Calculated properties

[vdW-DF-C09] Au3In3Sb (space group R-3), Cd substituting for In, 1 in 12 (remark: doubtful: it includes the strain energy of another functional's geometry): substitution energy = 0.11 eV
[HSE] Ca₅ZnO₆ (space group C2/m), gallium incorporated on the zinc sublattice (Ga_Zn), 1 in every 4 substituted: substitution energy = 1.32 eV
[HSE] In₂AlPSb₂ (space group I4̄m2), (100) surface, 8.8 Å thick film: surface energy = 0.52 J/m2
[HSE] rocksalt calcium selenide (space group Fm3̄m): volume = 26.2 Å³/atom
[r2SCAN+SOC] Sc₂SiS (space group Cmcm): density of states within about 0.4 eV of the Fermi level = 0.483 states/eV per atom
[rVV10] SnTeS₄ (space group C2/m), free-standing 2D crystal, 3L: hole mass (harmonic mean over directions) = 0.593 m_e
[PET-OMat-S (machine-learned potential)] CsAuSe₂S (space group C2/c), (001) surface, 3.5 Å thick film: surface energy = 0.07 J/m2
[r2SCAN+D3(BJ)] ordered In₀.₅Ga₀.₅Se₀.₈₇₅Te₀.₁₂₅ (space group Pm), zinc incorporated on the indium sublattice (Zn_In) (site 1 of 4), 1 in every 8 substituted: substitution energy = 0.67 eV